Computed values

When tetragonal BaRh₂GeP in #107 is calculated with DFT (r2SCAN), the electrons per atom (filled shells, Ba 5p) is 6.0, the band centre from the Fermi level (filled shells, Ba 5p) is -14.30 eV, the electrons per atom (filled shells, Rh 4d) is 8.3, the band centre from the Fermi level (filled shells, Rh 4d) is -3.49 eV, the electrons per atom (filled shells, Ge 4s) is 1.6 and the band centre from the Fermi level (filled shells, Ge 4s) is -9.07 eV.

We ran DFT (r2SCAN) on the Mössbauer hyperfine parameters of 189Os in cubic Ti₂ReOs in #225 and found that its isomer shift against a source of ¹⁸⁹Ir (Os) is -1.20 mm/s and its quadrupole coupling (Os) is 0.00 mm/s.

When cubic ordered CsIn₀.₅Ga₀.₅Br₃ in #225 is calculated with r²SCAN+rVV10, the nearest neighbours (In–Br) is 2.69 Å, the nearest neighbours (Ga–Br) is 2.89 Å and the nearest neighbours (Cs–Br) is 3.95 Å.

We ran DFT (r2SCAN) on rhombohedral Zr₃Ni₈Zn in #160 and found that its states at the Fermi level is 0.63 per eV per atom.

When Ag(OH)F in P212121 is calculated with r²SCAN shifted to the HSE06 gap, the calculated onset above band gap is 0.08 eV, the onset of direct absorption at 10 per μm is 1.81 eV, the direct absorption at 589 nm is 20 per μm and the efficiency of an ideal solar cell 0.5 μm thick by direct absorption is 25.7 %.

When Zr6TiIn in P4/mmm is calculated with DFT (r2SCAN) (remark: metallic, and in good metals electrons carry most of the heat), the bulk over shear modulus is 2.46, the longitudinal sound speed is 4.72 km/s, the transverse sound speed is 2.42 km/s, the mean sound speed is 2.72 km/s, the Debye temperature is 287 K and the minimum lattice thermal conductivity is 0.67 W/(m K).

When tetragonal SrLa₃ in #123 is calculated with DFT (r2SCAN), the plasma frequency is 2.95 eV, the rms Fermi velocity is 3.13 ×10⁵ m/s, the resistivity times mean free path is 18.9 ×10⁻¹⁶ Ω m², the lowest plasma frequency is 1.82 eV, the highest plasma frequency is 3.38 eV and the resistivity times mean free path along best axis is 14.7 ×10⁻¹⁶ Ω m².

When MgNH in P6/m is calculated with DFT (r2SCAN), the mean Bader charge (Mg) is 1.70 e, the mean Bader charge (N) is -1.98 e and the mean Bader charge (H) is 0.29 e.

We ran r²SCAN+rVV10 on orthorhombic In₂S₃ in #55 and found that its nearest neighbours (In–S) is 2.43 Å.

When HfRe2 in P63/mmc is calculated with DFT (r2SCAN), the colour CIELAB (L*) is 83, the colour CIELAB (a*) is 0.00, the colour CIELAB (b*) is 8 and the colour CIELAB (C*) is 8.

When RbTl(BF4)2 in R-3m is calculated with DFT (r2SCAN), the volume is 16 Å³ per atom.

When orthorhombic LaMn₂Si₃ in #63 is calculated with DFT (r2SCAN), the magnetic moment is 0.0 μB per atom.